{"formula": "YAl2Sn2", "sg": "Cmcm", "xc": "r²SCAN", "width of hyperbolic range [eV]": 0.00, "mean interband ε2 from 800 to 2500 nm": 82}
{"formula": "Y2CuGa2", "sg": "P4/mbm", "xc": "r²SCAN", "width of hyperbolic range [eV]": 0.00, "mean interband ε2 from 800 to 2500 nm": 34}
{"formula": "SrMg2Cu9", "sg": "P63/mmc", "xc": "r²SCAN", "width of hyperbolic range [eV]": 0.00, "mean interband ε2 from 800 to 2500 nm": 54}
{"formula": "YZn2Sn2", "sg": "Cmcm", "xc": "r²SCAN", "width of hyperbolic range [eV]": 0.00, "mean interband ε2 from 800 to 2500 nm": 49}
{"formula": "PdSc6S4", "sg": "Cmcm", "xc": "r²SCAN", "width of hyperbolic range [eV]": 0.00, "mean interband ε2 from 800 to 2500 nm": 34}
{"formula": "IrZn3", "sg": "P63/mmc", "xc": "r²SCAN", "width of hyperbolic range [eV]": 0.00, "mean interband ε2 from 800 to 2500 nm": 38}
{"formula": "CaMg3Pd2", "sg": "P6/mmm", "xc": "r²SCAN", "width of hyperbolic range [eV]": 0.00, "mean interband ε2 from 800 to 2500 nm": 36}
{"formula": "Ti2V3Cr", "sg": "R-3m", "xc": "r²SCAN", "width of hyperbolic range [eV]": 0.00, "mean interband ε2 from 800 to 2500 nm": 42}
{"formula": "Rh5GaAl2", "sg": "Pbam", "xc": "r²SCAN", "width of hyperbolic range [eV]": 0.00, "mean interband ε2 from 800 to 2500 nm": 53}
{"formula": "DyPdGa2", "sg": "Cmcm", "xc": "r²SCAN", "width of hyperbolic range [eV]": 0.00, "mean interband ε2 from 800 to 2500 nm": 29}
{"formula": "AgGa2Al2", "sg": "R-3m", "xc": "r²SCAN", "width of hyperbolic range [eV]": 0.00, "mean interband ε2 from 800 to 2500 nm": 102}
{"formula": "Mg2Pd5As2", "sg": "P4/mmm", "xc": "r²SCAN", "width of hyperbolic range [eV]": 0.00, "mean interband ε2 from 800 to 2500 nm": 39}
{"formula": "WIr8", "sg": "I4/mmm", "xc": "r²SCAN", "width of hyperbolic range [eV]": 0.00, "mean interband ε2 from 800 to 2500 nm": 82}
{"formula": "MgZr2Cu2", "sg": "P4/mbm", "xc": "r²SCAN", "width of hyperbolic range [eV]": 0.00, "mean interband ε2 from 800 to 2500 nm": 40}
{"formula": "MgZnAl2", "sg": "I-4m2", "xc": "r²SCAN", "width of hyperbolic range [eV]": 0.00, "mean interband ε2 from 800 to 2500 nm": 54}
{"formula": "Sc2Zr2N3", "sg": "C2/m", "xc": "r²SCAN", "width of hyperbolic range [eV]": 0.00, "mean interband ε2 from 800 to 2500 nm": 24}
{"formula": "YRh3", "sg": "R-3m", "xc": "r²SCAN", "width of hyperbolic range [eV]": 0.00, "mean interband ε2 from 800 to 2500 nm": 59}
{"formula": "DyTc2", "sg": "P63/mmc", "xc": "r²SCAN", "width of hyperbolic range [eV]": 0.00, "mean interband ε2 from 800 to 2500 nm": 68}
{"formula": "Sr2Pt4AgSi3", "sg": "P-4m2", "xc": "r²SCAN", "width of hyperbolic range [eV]": 0.00, "mean interband ε2 from 800 to 2500 nm": 34}
{"formula": "La2Au4Sn3Ge", "sg": "P-4m2", "xc": "r²SCAN", "width of hyperbolic range [eV]": 0.00, "mean interband ε2 from 800 to 2500 nm": 33}
{"formula": "Mg2HfTaN4", "sg": "P2/m", "xc": "r²SCAN", "width of hyperbolic range [eV]": 0.47, "mean interband ε2 from 800 to 2500 nm": 1.1}
{"formula": "BaAu4SnSb2", "sg": "P4/mmm", "xc": "r²SCAN+rVV10", "width of hyperbolic range [eV]": 0.00, "mean interband ε2 from 800 to 2500 nm": 29}
{"formula": "Ti2Rh9Sn", "sg": "P4/mmm", "xc": "r²SCAN", "width of hyperbolic range [eV]": 0.00, "mean interband ε2 from 800 to 2500 nm": 59}
{"formula": "Ta8Nb2Al", "sg": "P-1", "xc": "r²SCAN", "width of hyperbolic range [eV]": 0.00, "mean interband ε2 from 800 to 2500 nm": 56}